Relaxed structures from a DFT study of the reaction O-Ni(acac)* + H2 → O-NiH* + Hacac (co-reactant's ligand exchange; following O-H* + Ni(acac)2 → O-Ni(acac)* + Hacac; the grafted Ni is bonded to one O and one OH of the surface) on α-cristobalite SiO2(101) with 4.9 single silanols per nm²

They can include metastable forms and reference structures, such as a clean host or a free molecule. Learned potentials proposed many of the starting structures, and made any amorphous part.

A slab (C5H24NiO66Si32, net moment 2 μB), relaxed in r2SCAN+rVV10 with the first 40 atoms held:
128
Lattice="12.8567 0 0 -2.0524 12.6918 0 0 0 25" pbc="T T F"
H 7.08 2.814 6
H 3.353 5.987 6
H -0.375 9.16 6
H 8.755 12.333 6
H 1.73 0.184 6.474
H 10.859 3.357 6.474
H 7.132 6.53 6.474
H 3.405 9.703 6.474
O 5.86 1.102 7.332
O 2.133 4.275 7.332
O 11.262 7.448 7.332
O 7.535 10.621 7.332
Si 6.589 2.542 7.355
Si 2.862 5.715 7.355
Si -0.866 8.888 7.355
Si 8.264 12.061 7.355
Si 2.254 0.294 7.843
O 9.266 0.518 7.774
Si 11.383 3.467 7.843
O 5.539 3.691 7.774
Si 7.656 6.64 7.843
O 1.812 6.864 7.774
Si 3.929 9.813 7.843
O 10.942 10.037 7.774
O 0 2.816 7.898
O 9.129 5.989 7.898
O 5.402 9.162 7.898
O 1.675 12.335 7.898
Si 5.232 0.017 8.345
O 2.383 1.84 8.29
Si 1.505 3.19 8.345
O 11.512 5.013 8.29
Si 10.634 6.363 8.345
O 7.785 8.186 8.29
Si 6.907 9.536 8.345
O 4.058 11.358 8.29
O 7.806 2.577 8.414
O 4.078 5.75 8.414
O 0.351 8.923 8.414
O 9.48 12.096 8.414
Si 9.107 1.719 8.853
O 10.406 2.677 8.865
Si 5.379 4.894 8.852
O 6.68 5.85 8.863
Si 1.651 8.064 8.854
O 2.953 9.02 8.861
Si 10.779 11.237 8.854
O -0.777 12.195 8.863
O 5.216 0.652 9.83
O 1.517 3.84 9.819
O 10.645 7.006 9.824
O 6.948 10.186 9.818
O 1.472 7.473 10.346
O 10.573 10.657 10.346
O 8.93 1.148 10.359
O 5.207 4.334 10.359
O 5.425 8.566 11.216
Si 6.244 9.96 11.24
Si 4.534 0.458 11.283
O 0.042 2.208 11.253
Si 0.832 3.623 11.258
O 9.163 5.381 11.259
Si 9.964 6.791 11.263
O 1.675 11.757 11.314
O 5.243 11.193 11.537
O 3.58 1.716 11.619
O -0.183 4.843 11.569
O 8.952 8.01 11.583
Si 9.396 1.381 11.894
Si 5.652 4.585 11.896
Si 1.917 7.742 11.884
Si 11.06 10.878 11.878
O -0.346 10.242 12.124
O 10.861 0.785 12.186
O 7.112 3.968 12.203
O 5.781 6.16 12.24
O 3.389 7.133 12.176
O 2.035 9.309 12.203
O -1.68 12.452 12.219
O 9.483 2.95 12.253
O 5.74 0.477 12.378
Si 12.422 1.143 12.387
O 1.982 3.663 12.391
Si 8.668 4.334 12.398
O 11.115 6.81 12.399
Si 4.933 7.527 12.367
O 7.378 9.976 12.395
Si 1.188 10.679 12.454
Si -0.406 5.955 12.729
Si 8.717 9.127 12.735
Si 5.006 12.308 12.676
O 8.331 0.592 12.838
Si 3.317 2.829 12.773
O 4.582 3.844 12.85
O 0.857 6.957 12.829
O 9.976 10.13 12.831
O 5.209 8.234 13.819
O -0.164 1.796 13.855
O 8.93 4.992 13.868
O 1.415 11.25 13.91
O -0.753 5.215 14.142
H 6.126 8.175 14.127
O 8.357 8.394 14.149
O 4.685 11.497 14.091
H 0.751 1.746 14.171
O 2.978 2.168 14.205
H 9.853 4.977 14.162
H 5.073 10.614 14.181
H -0.322 4.371 14.318
H 8.774 7.544 14.325
H 3.677 1.619 14.631
H 6.304 3.033 15.021
H 2.256 8.925 15.137
Ni 2.83 11.541 15.058
O 4.953 0.756 15.348
H 2.955 8.715 15.292
C 5.907 2.8 16.013
C 5.788 1.314 16.149
H 4.917 3.258 16.067
O 3.738 11.105 16.677
H 6.557 3.233 16.769
C 6.551 0.627 17.091
C 4.435 11.937 17.338
H 7.213 1.213 17.713
H 5.936 10.62 18.059
C 5.235 11.352 18.464
H 5.783 12.107 19.022
H 4.565 10.813 19.135

A slab (C5H22NiO66Si32, net moment 2 μB), relaxed in r2SCAN+rVV10 with the first 40 atoms held:
126
Lattice="12.8567 0 0 -2.0524 12.6918 0 0 0 25" pbc="T T F"
H 7.08 2.814 6
H 3.353 5.987 6
H -0.375 9.16 6
H 8.755 12.333 6
H 1.73 0.184 6.474
H 10.859 3.357 6.474
H 7.132 6.53 6.474
H 3.405 9.703 6.474
O 5.86 1.102 7.332
O 2.133 4.275 7.332
O 11.262 7.448 7.332
O 7.535 10.621 7.332
Si 6.589 2.542 7.355
Si 2.862 5.715 7.355
Si -0.866 8.888 7.355
Si 8.264 12.061 7.355
Si 2.254 0.294 7.843
O 9.266 0.518 7.774
Si 11.383 3.467 7.843
O 5.539 3.691 7.774
Si 7.656 6.64 7.843
O 1.812 6.864 7.774
Si 3.929 9.813 7.843
O 10.942 10.037 7.774
O 0 2.816 7.898
O 9.129 5.989 7.898
O 5.402 9.162 7.898
O 1.675 12.335 7.898
Si 5.232 0.017 8.345
O 2.383 1.84 8.29
Si 1.505 3.19 8.345
O 11.512 5.013 8.29
Si 10.634 6.363 8.345
O 7.785 8.186 8.29
Si 6.907 9.536 8.345
O 4.058 11.358 8.29
O 7.806 2.577 8.414
O 4.078 5.75 8.414
O 0.351 8.923 8.414
O 9.48 12.096 8.414
Si 9.106 1.721 8.85
O 10.408 2.676 8.865
Si 5.377 4.893 8.854
O 6.679 5.849 8.863
Si 1.65 8.061 8.853
O 2.952 9.019 8.862
Si 10.784 11.237 8.859
O -0.778 12.2 8.861
O 5.238 0.664 9.817
O 1.529 3.839 9.822
O 10.642 7.013 9.82
O 6.9 10.181 9.826
O 1.46 7.437 10.328
O 8.923 1.156 10.356
O 5.193 4.334 10.361
O 10.623 10.674 10.367
O 0.045 2.206 11.235
O 9.109 5.414 11.232
Si 9.937 6.808 11.249
Si 4.532 0.466 11.25
Si 0.833 3.622 11.254
O 5.404 8.588 11.285
Si 6.219 9.987 11.272
O 1.647 11.781 11.275
O 3.563 1.726 11.543
O -0.195 4.83 11.557
O 8.949 8.044 11.566
O 5.223 11.225 11.589
Si 9.391 1.423 11.883
Si 5.631 4.58 11.902
Si 1.896 7.725 11.865
Si 11.08 10.903 11.912
O 2.035 9.306 12.094
O 10.848 0.813 12.181
O 9.489 2.996 12.221
O 7.094 3.966 12.197
O 5.751 6.153 12.249
O 3.358 7.101 12.169
O -0.322 10.31 12.234
O -1.692 12.48 12.26
O 5.718 0.513 12.358
Si 12.405 1.17 12.384
O 1.97 3.649 12.408
Si 8.643 4.362 12.379
O 11.081 6.792 12.393
Si 4.895 7.515 12.396
O 7.386 10.013 12.393
Si 1.249 10.692 12.442
Si 3.311 2.795 12.731
Si -0.434 5.945 12.71
Si 8.715 9.15 12.731
Si 4.998 12.378 12.699
O 8.325 0.662 12.844
O 4.557 3.822 12.85
O 0.814 6.961 12.8
O 9.982 10.144 12.838
O -0.203 1.865 13.841
O 8.911 5.03 13.842
O 5.095 8.174 13.877
O 1.731 11.234 13.855
O 2.986 2.016 14.125
H 9.831 5.015 14.14
O -0.757 5.191 14.124
O 8.36 8.407 14.138
O 4.702 11.646 14.144
H 0.707 1.813 14.167
H -0.419 4.294 14.228
H 6.011 8.279 14.169
H 3.399 1.154 14.266
H 8.716 7.523 14.279
Ni 3.163 10.268 14.656
H 2.513 5.929 14.921
O 2.366 8.554 14.917
H 5.317 11.688 14.882
H 1.009 6.43 15.664
C 2.09 6.403 15.811
C 2.624 7.8 15.905
O 4.033 10.355 16.345
H 2.33 5.807 16.689
C 3.37 8.179 17.035
C 4.026 9.396 17.196
H 3.483 7.447 17.822
H 5.868 9.854 18.158
C 4.831 9.653 18.436
H 4.453 10.55 18.929
H 4.801 8.817 19.13

A slab (C5H22NiO66Si32, net moment 2 μB), relaxed in r2SCAN+rVV10 with the first 40 atoms held:
126
Lattice="12.8567 0 0 -2.0524 12.6918 0 0 0 25" pbc="T T F"
H 7.08 2.814 6
H 3.353 5.987 6
H -0.375 9.16 6
H 8.755 12.333 6
H 1.73 0.184 6.474
H 10.859 3.357 6.474
H 7.132 6.53 6.474
H 3.405 9.703 6.474
O 5.86 1.102 7.332
O 2.133 4.275 7.332
O 11.262 7.448 7.332
O 7.535 10.621 7.332
Si 6.589 2.542 7.355
Si 2.862 5.715 7.355
Si -0.866 8.888 7.355
Si 8.264 12.061 7.355
Si 2.254 0.294 7.843
O 9.266 0.518 7.774
Si 11.383 3.467 7.843
O 5.539 3.691 7.774
Si 7.656 6.64 7.843
O 1.812 6.864 7.774
Si 3.929 9.813 7.843
O 10.942 10.037 7.774
O 0 2.816 7.898
O 9.129 5.989 7.898
O 5.402 9.162 7.898
O 1.675 12.335 7.898
Si 5.232 0.017 8.345
O 2.383 1.84 8.29
Si 1.505 3.19 8.345
O 11.512 5.013 8.29
Si 10.634 6.363 8.345
O 7.785 8.186 8.29
Si 6.907 9.536 8.345
O 4.058 11.358 8.29
O 7.806 2.577 8.414
O 4.078 5.75 8.414
O 0.351 8.923 8.414
O 9.48 12.096 8.414
Si 9.107 1.719 8.853
O 10.407 2.677 8.865
Si 5.379 4.895 8.852
O 6.681 5.85 8.863
Si 1.65 8.064 8.853
O 2.953 9.019 8.862
Si 10.779 11.237 8.854
O -0.777 12.194 8.863
O 5.212 0.649 9.832
O 1.52 3.839 9.819
O 10.648 7.007 9.823
O 6.947 10.187 9.818
O 1.463 7.469 10.342
O 10.575 10.657 10.347
O 8.929 1.147 10.358
O 5.21 4.338 10.361
O 0.056 2.195 11.249
O 5.432 8.56 11.212
Si 6.25 9.955 11.243
Si 4.54 0.455 11.289
Si 0.838 3.614 11.258
O 9.174 5.374 11.257
Si 9.97 6.786 11.264
O 1.689 11.75 11.332
O 5.247 11.184 11.55
O 3.584 1.71 11.63
O -0.184 4.827 11.572
O 8.956 8.001 11.588
Si 9.404 1.376 11.891
Si 5.661 4.586 11.897
Si 1.921 7.726 11.877
Si 11.067 10.871 11.879
O 3.394 7.113 12.149
O -0.338 10.233 12.118
O 10.869 0.777 12.173
O 7.12 3.965 12.199
O 5.791 6.159 12.248
O 2.043 9.29 12.205
O -1.67 12.443 12.228
O 9.492 2.944 12.254
O 5.753 0.483 12.375
Si 12.429 1.134 12.384
O 1.988 3.657 12.391
Si 8.676 4.328 12.396
O 11.124 6.804 12.398
Si 4.933 7.521 12.361
O 7.386 9.969 12.396
Si 1.197 10.66 12.458
Si -0.402 5.942 12.73
Si 8.723 9.12 12.739
Si 5.014 12.308 12.681
O 8.343 0.587 12.84
Si 3.326 2.831 12.778
O 4.591 3.844 12.85
O 0.867 6.937 12.826
O 9.984 10.122 12.831
O 5.178 8.238 13.812
O -0.167 1.794 13.851
O 8.937 4.986 13.867
O 1.425 11.212 13.923
O -0.753 5.205 14.143
H 6.085 8.174 14.145
O 4.683 11.513 14.102
H 0.742 1.74 14.179
O 2.997 2.182 14.218
H 9.86 4.975 14.16
O 8.367 8.392 14.155
H 5.036 10.614 14.185
H -0.327 4.36 14.319
H 8.779 7.539 14.33
H 3.72 1.68 14.658
H 6.473 3.046 15.041
Ni 2.813 11.624 15.047
O 5.024 0.83 15.347
C 6.051 2.832 16.027
H 5.08 3.33 16.064
C 5.869 1.353 16.162
O 3.675 11.148 16.681
H 6.705 3.241 16.793
C 6.585 0.631 17.113
C 4.401 11.944 17.353
H 7.264 1.184 17.746
H 5.851 10.575 18.082
C 5.161 11.319 18.486
H 4.463 10.786 19.133
H 5.718 12.048 19.068

A slab (H16NiO64Si32), relaxed in r2SCAN+rVV10 with the first 40 atoms held:
113
Lattice="12.8567 0 0 -2.0524 12.6918 0 0 0 25" pbc="T T F"
H 7.08 2.814 6
H 3.353 5.987 6
H -0.375 9.16 6
H 8.755 12.333 6
H 1.73 0.184 6.474
H 10.859 3.357 6.474
H 7.132 6.53 6.474
H 3.405 9.703 6.474
O 5.86 1.102 7.332
O 2.133 4.275 7.332
O 11.262 7.448 7.332
O 7.535 10.621 7.332
Si 6.589 2.542 7.355
Si 2.862 5.715 7.355
Si -0.866 8.888 7.355
Si 8.264 12.061 7.355
Si 2.254 0.294 7.843
O 9.266 0.518 7.774
Si 11.383 3.467 7.843
O 5.539 3.691 7.774
Si 7.656 6.64 7.843
O 1.812 6.864 7.774
Si 3.929 9.813 7.843
O 10.942 10.037 7.774
O 0 2.816 7.898
O 9.129 5.989 7.898
O 5.402 9.162 7.898
O 1.675 12.335 7.898
Si 5.232 0.017 8.345
O 2.383 1.84 8.29
Si 1.505 3.19 8.345
O 11.512 5.013 8.29
Si 10.634 6.363 8.345
O 7.785 8.186 8.29
Si 6.907 9.536 8.345
O 4.058 11.358 8.29
O 7.806 2.577 8.414
O 4.078 5.75 8.414
O 0.351 8.923 8.414
O 9.48 12.096 8.414
Si 9.11 1.725 8.841
O 10.409 2.679 8.864
Si 5.374 4.892 8.86
O 6.679 5.845 8.864
Si 1.644 8.065 8.858
O 2.957 9.01 8.864
Si 10.776 11.237 8.852
O -0.775 12.19 8.862
O 1.539 3.83 9.822
O 10.652 7.009 9.82
O 6.945 10.125 9.849
O 5.311 0.609 9.853
O 8.933 1.156 10.342
O 10.523 10.679 10.34
O 5.169 4.334 10.365
O 1.398 7.515 10.355
O 1.749 11.572 11.136
Si 4.563 0.292 11.245
O 0.071 2.145 11.2
O 9.143 5.372 11.206
Si 0.869 3.554 11.258
Si 9.974 6.764 11.258
O 5.488 8.475 11.306
Si 6.315 9.865 11.305
O 3.58 1.521 11.576
O -0.151 4.751 11.606
O 8.98 7.982 11.614
O 5.327 11.112 11.628
Si 9.419 1.42 11.86
Si 5.613 4.493 11.917
Si 1.861 7.7 11.897
Si 11.043 10.873 11.863
O -0.362 10.211 12.009
O 7.108 3.924 12.133
O 3.337 7.06 12.056
O 10.862 0.779 12.152
O 9.518 2.982 12.231
O -1.668 12.437 12.244
O 1.967 9.241 12.35
Si 12.425 1.126 12.363
O 2.034 3.522 12.379
Si 8.648 4.339 12.356
O 5.667 6.045 12.374
O 11.129 6.722 12.384
Si 4.862 7.446 12.392
Si 1.152 10.651 12.375
O 5.679 0.226 12.476
O 7.435 9.888 12.463
Si 3.33 2.622 12.743
Si 5.108 12.268 12.71
O 8.315 0.674 12.788
O 4.602 3.624 12.837
Si -0.411 5.864 12.756
O 0.85 6.868 12.85
Si 8.797 9.067 12.81
O 10.003 10.135 12.847
O 1.256 11.528 13.718
O -0.195 1.834 13.813
O 8.849 5.03 13.817
O 5.03 8.222 13.817
H 3.12 0.873 14.124
O 2.992 1.84 14.125
Ni 3.008 11.551 14.137
H 0.701 1.759 14.173
H 9.754 5.048 14.159
O -0.767 5.126 14.161
O 4.915 11.636 14.245
H -0.453 4.222 14.281
H 8.498 7.408 14.275
O 8.69 8.351 14.25
H 5.297 10.765 14.426
H 4.625 7.835 14.596
H 2.849 10.574 15.153

A slab (H16NiO64Si32, net moment 2 μB), relaxed in r2SCAN+rVV10 with the first 40 atoms held:
113
Lattice="12.8567 0 0 -2.0524 12.6918 0 0 0 25" pbc="T T F"
H 7.08 2.814 6
H 3.353 5.987 6
H -0.375 9.16 6
H 8.755 12.333 6
H 1.73 0.184 6.474
H 10.859 3.357 6.474
H 7.132 6.53 6.474
H 3.405 9.703 6.474
O 5.86 1.102 7.332
O 2.133 4.275 7.332
O 11.262 7.448 7.332
O 7.535 10.621 7.332
Si 6.589 2.542 7.355
Si 2.862 5.715 7.355
Si -0.866 8.888 7.355
Si 8.264 12.061 7.355
Si 2.254 0.294 7.843
O 9.266 0.518 7.774
Si 11.383 3.467 7.843
O 5.539 3.691 7.774
Si 7.656 6.64 7.843
O 1.812 6.864 7.774
Si 3.929 9.813 7.843
O 10.942 10.037 7.774
O 0 2.816 7.898
O 9.129 5.989 7.898
O 5.402 9.162 7.898
O 1.675 12.335 7.898
Si 5.232 0.017 8.345
O 2.383 1.84 8.29
Si 1.505 3.19 8.345
O 11.512 5.013 8.29
Si 10.634 6.363 8.345
O 7.785 8.186 8.29
Si 6.907 9.536 8.345
O 4.058 11.358 8.29
O 7.806 2.577 8.414
O 4.078 5.75 8.414
O 0.351 8.923 8.414
O 9.48 12.096 8.414
Si 9.107 1.721 8.847
O 10.408 2.676 8.864
Si 5.376 4.892 8.856
O 6.679 5.846 8.864
Si 1.647 8.064 8.851
O 2.954 9.016 8.865
Si 10.782 11.239 8.852
O -0.774 12.196 8.862
O 5.278 0.649 9.828
O 1.542 3.84 9.819
O 10.632 7.005 9.826
O 6.922 10.146 9.842
O 8.929 1.139 10.345
O 1.415 7.486 10.339
O 5.175 4.321 10.355
O 10.601 10.673 10.352
O 0.084 2.174 11.212
O 1.772 11.65 11.214
Si 4.585 0.379 11.254
Si 0.872 3.589 11.259
O 9.174 5.375 11.274
Si 9.979 6.781 11.284
O 5.481 8.492 11.306
Si 6.286 9.892 11.299
O 3.571 1.586 11.585
O -0.147 4.789 11.601
O 8.985 8.004 11.64
O 5.27 11.118 11.634
Si 9.435 1.383 11.862
Si 5.654 4.506 11.893
Si 1.914 7.676 11.866
Si -1.752 10.891 11.878
O 3.38 7.026 12.042
O 10.894 0.757 12.124
O 7.128 3.885 12.105
O -0.293 10.255 12.111
O 9.531 2.946 12.227
O -1.619 12.461 12.241
O 5.762 6.065 12.3
O 2.068 9.234 12.258
O 5.75 0.401 12.397
Si 12.444 1.136 12.358
O 2.03 3.58 12.389
Si 8.66 4.303 12.381
O 11.158 6.774 12.387
Si 4.902 7.427 12.395
O 7.435 9.94 12.432
Si 1.255 10.634 12.39
Si 3.342 2.702 12.74
Si 5.063 12.307 12.694
O 8.378 0.596 12.817
O 4.615 3.694 12.836
Si -0.389 5.905 12.754
O 0.882 6.902 12.842
Si 8.798 9.127 12.801
O 10.039 10.157 12.839
O -0.199 1.829 13.818
O 1.562 11.322 13.809
O 8.803 4.922 13.871
O 5.103 8.043 13.881
O 3.008 1.936 14.14
H 3.265 1.006 14.189
H 0.703 1.79 14.168
H 9.694 5.097 14.2
O -0.727 5.175 14.167
O 4.798 11.627 14.203
H -0.426 4.268 14.283
H 4.383 8.501 14.342
O 8.692 8.486 14.279
H 8.018 7.819 14.435
H 5.515 11.068 14.533
Ni 3.005 10.905 14.836
H 3.442 9.557 15.4

A slab (H16NiO64Si32), relaxed in r2SCAN+rVV10 with the first 40 atoms held:
113
Lattice="12.8567 0 0 -2.0524 12.6918 0 0 0 25" pbc="T T F"
H 7.08 2.814 6
H 3.353 5.987 6
H -0.375 9.16 6
H 8.755 12.333 6
H 1.73 0.184 6.474
H 10.859 3.357 6.474
H 7.132 6.53 6.474
H 3.405 9.703 6.474
O 5.86 1.102 7.332
O 2.133 4.275 7.332
O 11.262 7.448 7.332
O 7.535 10.621 7.332
Si 6.589 2.542 7.355
Si 2.862 5.715 7.355
Si -0.866 8.888 7.355
Si 8.264 12.061 7.355
Si 2.254 0.294 7.843
O 9.266 0.518 7.774
Si 11.383 3.467 7.843
O 5.539 3.691 7.774
Si 7.656 6.64 7.843
O 1.812 6.864 7.774
Si 3.929 9.813 7.843
O 10.942 10.037 7.774
O 0 2.816 7.898
O 9.129 5.989 7.898
O 5.402 9.162 7.898
O 1.675 12.335 7.898
Si 5.232 0.017 8.345
O 2.383 1.84 8.29
Si 1.505 3.19 8.345
O 11.512 5.013 8.29
Si 10.634 6.363 8.345
O 7.785 8.186 8.29
Si 6.907 9.536 8.345
O 4.058 11.358 8.29
O 7.806 2.577 8.414
O 4.078 5.75 8.414
O 0.351 8.923 8.414
O 9.48 12.096 8.414
Si 9.11 1.724 8.84
O 10.408 2.68 8.864
Si 5.375 4.891 8.858
O 6.679 5.846 8.864
Si 1.649 8.066 8.863
O 2.956 9.017 8.861
Si 10.774 11.236 8.853
O -0.776 12.188 8.863
O 5.3 0.619 9.849
O 1.52 3.826 9.825
O 10.652 7.009 9.821
O 6.931 10.158 9.834
O 8.934 1.146 10.337
O 10.506 10.672 10.339
O 5.179 4.315 10.357
O 1.458 7.525 10.374
O 1.688 11.625 11.13
Si 4.529 0.331 11.234
O 0.041 2.171 11.235
O 9.125 5.388 11.214
Si 0.847 3.578 11.267
Si 9.958 6.777 11.252
O 5.456 8.5 11.256
Si 6.263 9.899 11.27
O 3.565 1.578 11.554
O -0.16 4.793 11.604
O 8.962 8.003 11.582
O 5.27 11.139 11.603
Si 9.401 1.419 11.859
Si 5.616 4.507 11.908
Si 1.879 7.754 11.929
Si 11.009 10.87 11.867
O -0.395 10.219 12.027
O 10.838 0.78 12.179
O 9.51 2.984 12.208
O 7.105 3.932 12.16
O 3.358 7.162 12.194
O -1.707 12.435 12.239
O 5.692 6.071 12.301
O 1.947 9.306 12.345
Si 12.401 1.132 12.385
O 2.013 3.559 12.387
Si 8.648 4.343 12.362
O 11.104 6.757 12.39
Si 4.914 7.481 12.413
O 7.392 9.941 12.424
Si 1.111 10.701 12.377
O 5.641 0.259 12.469
Si 3.317 2.663 12.739
Si -0.42 5.911 12.749
Si 5.064 12.288 12.698
O 8.281 0.683 12.778
O 4.587 3.667 12.834
O 0.835 6.919 12.845
Si 8.727 9.088 12.762
O 9.969 10.112 12.851
O 1.204 11.592 13.711
O -0.204 1.807 13.844
O 8.902 5.014 13.824
O 5.2 8.178 13.858
H 3.101 0.895 14.098
O 2.984 1.864 14.111
Ni 2.957 11.607 14.13
H 0.699 1.746 14.186
H 9.812 4.965 14.152
O -0.789 5.184 14.159
H 6.1 8.081 14.196
O 8.385 8.339 14.165
O 4.867 11.649 14.23
H 8.785 7.479 14.332
H -0.375 4.338 14.355
H 5.201 10.759 14.407
H 2.787 10.639 15.15

A slab (H16NiO64Si32, net moment 2 μB), relaxed in r2SCAN+rVV10 with the first 40 atoms held:
113
Lattice="12.8567 0 0 -2.0524 12.6918 0 0 0 25" pbc="T T F"
H 7.08 2.814 6
H 3.353 5.987 6
H -0.375 9.16 6
H 8.755 12.333 6
H 1.73 0.184 6.474
H 10.859 3.357 6.474
H 7.132 6.53 6.474
H 3.405 9.703 6.474
O 5.86 1.102 7.332
O 2.133 4.275 7.332
O 11.262 7.448 7.332
O 7.535 10.621 7.332
Si 6.589 2.542 7.355
Si 2.862 5.715 7.355
Si -0.866 8.888 7.355
Si 8.264 12.061 7.355
Si 2.254 0.294 7.843
O 9.266 0.518 7.774
Si 11.383 3.467 7.843
O 5.539 3.691 7.774
Si 7.656 6.64 7.843
O 1.812 6.864 7.774
Si 3.929 9.813 7.843
O 10.942 10.037 7.774
O 0 2.816 7.898
O 9.129 5.989 7.898
O 5.402 9.162 7.898
O 1.675 12.335 7.898
Si 5.232 0.017 8.345
O 2.383 1.84 8.29
Si 1.505 3.19 8.345
O 11.512 5.013 8.29
Si 10.634 6.363 8.345
O 7.785 8.186 8.29
Si 6.907 9.536 8.345
O 4.058 11.358 8.29
O 7.806 2.577 8.414
O 4.078 5.75 8.414
O 0.351 8.923 8.414
O 9.48 12.096 8.414
Si 9.105 1.72 8.85
O 10.407 2.675 8.865
Si 5.377 4.891 8.857
O 6.68 5.847 8.864
Si 1.651 8.067 8.86
O 2.956 9.018 8.862
Si 10.779 11.238 8.853
O -0.776 12.194 8.863
O 5.274 0.658 9.821
O 1.521 3.824 9.829
O 10.644 7 9.826
O 6.927 10.173 9.826
O 8.912 1.142 10.349
O 10.567 10.667 10.348
O 5.184 4.324 10.36
O 1.46 7.53 10.372
Si 4.552 0.398 11.234
O 0.033 2.187 11.247
O 9.166 5.354 11.248
O 5.472 8.497 11.237
O 1.723 11.678 11.186
Si 0.844 3.591 11.271
Si 9.964 6.766 11.265
Si 6.252 9.914 11.26
O 3.545 1.621 11.536
O -0.151 4.817 11.603
O 8.955 7.983 11.596
O 5.222 11.122 11.587
Si 9.38 1.363 11.883
Si 5.629 4.52 11.907
Si 1.909 7.755 11.917
Si 11.053 10.878 11.88
O -0.338 10.264 12.107
O 10.843 0.752 12.153
O 7.108 3.929 12.164
O 3.379 7.141 12.168
O -1.687 12.448 12.249
O 9.48 2.927 12.258
O 5.725 6.082 12.301
O 2.021 9.312 12.322
O 5.712 0.422 12.379
Si 12.393 1.133 12.381
O 1.999 3.578 12.405
Si 8.656 4.31 12.387
O 11.12 6.782 12.395
Si 4.932 7.484 12.396
O 7.399 9.961 12.399
Si 1.194 10.708 12.401
Si 3.32 2.696 12.729
Si -0.402 5.937 12.75
Si 8.73 9.103 12.748
Si 4.996 12.277 12.685
O 8.316 0.565 12.819
O 4.582 3.704 12.836
O 0.853 6.948 12.844
O 9.994 10.105 12.832
O -0.238 1.803 13.849
O 5.191 8.199 13.838
O 1.426 11.496 13.776
O 8.9 4.981 13.851
H 3.16 0.917 14.06
O 3.02 1.877 14.105
O 4.66 11.538 14.141
H 0.661 1.749 14.198
H 9.81 4.946 14.179
O -0.76 5.212 14.164
H 6.086 8.111 14.194
O 8.377 8.386 14.166
H 5.109 10.702 14.333
H -0.339 4.369 14.358
H 8.801 7.545 14.367
Ni 2.797 11.38 14.992
H 3.119 10.391 16.083

A slab (H16NiO64Si32, net moment 2 μB), relaxed in r2SCAN+rVV10 with the first 40 atoms held:
113
Lattice="12.8567 0 0 -2.0524 12.6918 0 0 0 25" pbc="T T F"
H 7.08 2.814 6
H 3.353 5.987 6
H -0.375 9.16 6
H 8.755 12.333 6
H 1.73 0.184 6.474
H 10.859 3.357 6.474
H 7.132 6.53 6.474
H 3.405 9.703 6.474
O 5.86 1.102 7.332
O 2.133 4.275 7.332
O 11.262 7.448 7.332
O 7.535 10.621 7.332
Si 6.589 2.542 7.355
Si 2.862 5.715 7.355
Si -0.866 8.888 7.355
Si 8.264 12.061 7.355
Si 2.254 0.294 7.843
O 9.266 0.518 7.774
Si 11.383 3.467 7.843
O 5.539 3.691 7.774
Si 7.656 6.64 7.843
O 1.812 6.864 7.774
Si 3.929 9.813 7.843
O 10.942 10.037 7.774
O 0 2.816 7.898
O 9.129 5.989 7.898
O 5.402 9.162 7.898
O 1.675 12.335 7.898
Si 5.232 0.017 8.345
O 2.383 1.84 8.29
Si 1.505 3.19 8.345
O 11.512 5.013 8.29
Si 10.634 6.363 8.345
O 7.785 8.186 8.29
Si 6.907 9.536 8.345
O 4.058 11.358 8.29
O 7.806 2.577 8.414
O 4.078 5.75 8.414
O 0.351 8.923 8.414
O 9.48 12.096 8.414
Si 9.106 1.719 8.855
O 10.407 2.674 8.865
Si 5.379 4.895 8.855
O 6.681 5.849 8.862
Si 1.649 8.064 8.852
O 2.952 9.02 8.863
Si 10.779 11.236 8.855
O -0.776 12.194 8.864
O 5.22 0.655 9.828
O 1.525 3.829 9.825
O 10.655 7.007 9.822
O 6.94 10.192 9.817
O 1.457 7.467 10.339
O 10.579 10.656 10.348
O 8.921 1.149 10.361
O 5.201 4.349 10.366
O 9.211 5.34 11.241
O 5.463 8.526 11.198
Si 6.264 9.93 11.248
Si 4.554 0.446 11.282
O 0.078 2.171 11.254
Si 0.853 3.594 11.268
Si 9.986 6.763 11.263
O 1.716 11.733 11.322
O 3.586 1.684 11.637
O -0.17 4.802 11.592
O 8.959 7.965 11.595
O 5.239 11.136 11.587
Si 9.408 1.36 11.895
Si 5.67 4.574 11.902
Si 1.928 7.708 11.87
Si 11.072 10.854 11.881
O 10.876 0.756 12.148
O 3.404 7.097 12.12
O -0.324 10.225 12.108
O 7.136 3.957 12.161
O 2.057 9.273 12.207
O -1.666 12.423 12.248
O 9.495 2.921 12.282
O 5.794 6.142 12.285
O 5.771 0.477 12.363
Si 12.431 1.116 12.385
O 2.005 3.634 12.402
Si 8.688 4.315 12.39
O 11.144 6.792 12.391
Si 4.938 7.508 12.355
O 7.409 9.949 12.387
Si 1.211 10.641 12.435
Si -0.389 5.928 12.74
Si 8.736 9.088 12.743
Si 5.021 12.29 12.689
O 8.36 0.549 12.843
Si 3.342 2.808 12.786
O 0.884 6.92 12.827
O 10.003 10.084 12.829
O 4.61 3.812 12.851
O 8.933 5.005 13.846
O 5.147 8.267 13.793
O -0.191 1.779 13.853
O 1.446 11.197 13.908
H 4.842 10.56 14.127
O 4.634 11.51 14.118
H 0.708 1.715 14.205
O 3.002 2.146 14.223
H 9.841 4.965 14.177
O -0.745 5.211 14.16
H 6.04 8.198 14.161
O 8.374 8.368 14.159
H 8.747 7.496 14.325
H -0.31 4.376 14.363
H 3.677 1.597 14.663
Ni 2.759 11.952 14.887
H 4.975 0.689 15.391
